Computed values

compound; space group; system; theory; remark; result; experimental value
Sc3HfSi4O13N; C2/m, No. 12; -; r2SCAN; -; incompressibility 178 GPa; -
Zn3Ru8Te19; Pmn21, No. 31; -; r2SCAN+rVV10; without LO-TO splitting; top zone-centre optical mode 270 cm⁻¹; -
LiAl(CN2)2; Pbcn, No. 60; -; HSEsol; -; magnetic moment per atom 0.0 Bohr magnetons per atom; -
Sr3Al2Ge2; Immm, No. 71; -; r2SCAN; -; "phonon contribution to the resistivity at T = 300 K along the best-conducting axis 38.37 uOhm cm; electrical resistivity anisotropy ratio (max/min) 16.78; phonon-limited resistivity at 77 K from the Ziman formula (r2SCAN) 10.09 uOhm cm; r2SCAN phonon-limited TCR at 300 K 0.363 % per K; Drude relaxation time at 300 K (r2SCAN) 14.1 fs; plasma energy ħω_p (r2SCAN) 2.33 eV"; -
DyHf4Hg5; Cmmm, No. 65; -; r2SCAN; 4f moments left out; magnetic moment per atom 0.0 Bohr magnetons per atom; -
bismuth vanadium tetraoxide; P21/c, No. 14; -; r2SCAN+U; -; magnetic moment per atom 0.0 Bohr magnetons per atom; -
La5Ge3N; P4/ncc, No. 130; (101) slab; PBEsol; -; work function 2.7 eV; -
silicon(IV) oxide; Fdd2, No. 43; -; r2SCAN; -; incompressibility 111 GPa; SiO2 (amorphous, fused silica): bulk modulus = 36.6 GPa
Rh4Zn3Al; Im-3m, No. 229; (110) slab; PBEsol; -; γ_surf 2.1 J m-2; -
MgSn2S4; Fd-3m, No. 227; -; r2SCAN+rVV10; -; "minimum plasma energy over polarizations 3.30 eV; principal plasma energy ratio ħω_p,mid/ħω_p,max 1; solar absorptivity of a planar surface 67 %; visible light transmission (VLT) at 200 nm film thickness 31 %; −ε′/ε″ (555 nm) 0.00; optical reflectance for 555 nm light 24 %"; -
LiGe2Br5; C2/m, No. 12; window: 150 450; HSE06+D3; -; "Raman shift of the strongest line from 150 to 450 cm⁻¹ calculated with HSE06 157 cm⁻¹; HSE06-calculated scattering efficiency S of the strongest Raman band in the 150–450 cm⁻¹ region 6862.7 10⁻⁹ per cm and steradian; total Raman scattering efficiency in the 150–450 cm⁻¹ range (HSE06, LO modes excluded) 7420.1 10⁻⁹ per cm and steradian; Raman area ratio A_peak/A_total (strongest peak within 150–450 cm⁻¹ over full spectrum, HSE06) 55 %; ω_max(Γ) in HSE06 without LO-TO splitting 271 cm⁻¹"; -
Mg5Te4S; I-4m2; -; r2SCAN+rVV10; -; "BTE-calculated LTC along the a axis at 300 K using r2SCAN 8.63 W m⁻¹ K⁻¹; phonon thermal conductivity along b at 300 K from r²SCAN Boltzmann transport calculations 8.63 W m⁻¹ K⁻¹; c-axis lattice thermal conductivity at 300 K from the Boltzmann transport equation with r2SCAN 5.59 W m⁻¹ K⁻¹; Λ50 at 300 K (phonon BTE, r2SCAN) 87.9 nm; r2SCAN-BTE orientationally averaged lattice thermal conductivity at 300 K in the isotopically pure limit 7.90 W m⁻¹ K⁻¹; four-phonon contribution to the total scattering rate of heat-carrying phonons at 300 K (BTE, r2SCAN) 16.0 %"; -
PbFe2O4; Ama2, No. 40; temperature: 300; Boltzmann equation in PET-OMat, on a structure that the potential relaxed and DFT didn't; -; "average phonon thermal conductivity at 300 K from Boltzmann transport with an ML potential 1.15 W m⁻¹ K⁻¹; MLIP-BTE lattice thermal conductivity κL in the best-conducting direction at 300 K 1.43 W m⁻¹ K⁻¹; MLIP-BTE phonon thermal conductivity at 300 K, minimised over all directions 0.94 W m⁻¹ K⁻¹; MLIP-based Boltzmann-transport lattice thermal conductivity anisotropy (highest/lowest direction) at 300 K 1.52; orientation-averaged phonon thermal conductivity at 300 K excluding phonon-isotope scattering (BTE with MLIP force constants) 1.15 W m⁻¹ K⁻¹; avg. phonon linewidth/frequency (300 K, BTE, ML potential) 4.88 %"; -
NaVCl6; C2/c, No. 15; -; r2SCAN+rVV10; -; magnetic moment per atom 0.0 Bohr magnetons per atom; -
TiSi2O6; C2/c, No. 15; -; r2SCAN; -; κL along the highest-κ direction at 300 K (r2SCAN, BTE) 14.14 W m⁻¹ K⁻¹; -
CsGaHf2O6; Immm; -; r2SCANh; -; cell volume per atom 16 Å^3/atom; -
Cu2HgGeSeS3; Cm; -; r2SCAN+rVV10; -; "mass density 5.86 g cm⁻³; energy above the convex hull of competing phases 26 meV atom⁻¹; cohesive energy (E_coh) 3.47 eV per atom"; -
ZnMoO2; P42/mmc, No. 131; -; r2SCAN+U; -; "shear elastic modulus 37 GPa; Young's modulus 101 GPa"; -
Sr2Re2O9; P4/nmm, No. 129; -; PBEsol; -; incompressibility 33 GPa; -
InSiPS; R3m, No. 160; -; HSE06 with spin-orbit coupling where it matters, at 300 K; -; density of states effective mass for electrons mde with the HSE06 hybrid functional 1.40 m_e; -
BaCu2O; P4/nmm, No. 129; -; r2SCAN; -; cell volume per atom 18 Å^3/atom; -
aluminium antimonate; Cmmm, No. 65; temperature: 300, mass of: Al, mass: 121.8; Boltzmann equation in r2SCAN, with Al's mass set to 121.8; -; "κl,avg (300 K, BTE, r2SCAN, mass of one element modified) 37.21 W m⁻¹ K⁻¹; maximum directional κL at 300 K from the r2SCAN phonon Boltzmann transport equation with one element's mass modified 46.51 W m⁻¹ K⁻¹; lowest directional κL at 300 K (r2SCAN, phonon BTE, mass of one element altered) 25.31 W m⁻¹ K⁻¹; lattice thermal conductivity anisotropy κ_max/κ_min at 300 K with one element's mass changed (BTE, r2SCAN) 1.84; κ_lat (avg., isotopically pure, 300 K, r2SCAN-BTE, mass of one element modified) 37.42 W m⁻¹ K⁻¹; r²SCAN BTE mode-averaged phonon linewidth normalized by frequency at 300 K with mass substitution on one element 0.77 %"; -
Nb2W2AlC3; P63/mmc, No. 194; (10-10) slab; r2SCAN; -; work function 3.8 eV; -
Cu2Al3Se; R-3m, No. 166; -; r2SCAN; -; magnetic moment per atom 0.0 Bohr magnetons per atom; -
CaAlB3O7; P3m1, No. 156; -; DD-r2SCANH; -; calculated bandgap energy 9.9 eV; -
CrWS4; P-6m2, No. 187; -; r2SCAN+rVV10; -; formation energy -0.8 eV per atom; -
Ba3PCl3; Pm-3m, No. 221; -; r2SCAN+rVV10; -; incompressibility 33 GPa; -
YScTe2; R-3m, No. 166; -; r2SCAN, from the optical spectrum; -; ħω_p (Drude) 4.98 eV; -
La2YO4; Fd-3m, No. 227; -; r2SCAN; -; formation energy -3.4 eV per atom; -
Li6BeO4; P63mc, No. 186; -; r2SCAN; -; "αV/3 at 300 K (r2SCAN, full QHA) 18.4 10⁻⁶/K; percentage of the positive CTE contribution offset by negative-Grüneisen modes at 300 K (r2SCAN) 0.00 %; absolute difference between the r2SCAN mean linear thermal expansion coefficient at 300 K and 17 × 10⁻⁶/K 0.3 10⁻⁶/K"; -
beryllium diiodide; Fdd2, No. 43; temperature: 300; Boltzmann equation in the hybrid HSE06; -; "κl,avg (HSE06, T = 300 K) 0.44 W m⁻¹ K⁻¹; min. principal κL (300 K, BTE, HSE06) 0.29 W m⁻¹ K⁻¹; anisotropy factor κ_lat(max)/κ_lat(min) at T = 300 K from the BTE with the HSE06 hybrid functional 1.96; HSE06 mean relative line width of the phonon modes at 300 K from the Peierls-Boltzmann equation 2.80 %; coherence fraction κC/κL at 300 K (HSE06, BTE) 23.00 %"; -
Mn2Ni3Sb2; Immm, No. 71; -; r2SCAN; -; "mass density 8.08 g cm⁻³; energy above the convex hull of competing phases 189 meV atom⁻¹; cohesive energy (E_coh) 3.77 eV per atom; density of states at the Fermi level 0.50 per eV per atom"; -